Crystal	Symmetry	System	Functional	Surface energy [J/m²]
CuFeSi2N4	Pc	(010) surface	r2SCAN+rVV10	2.13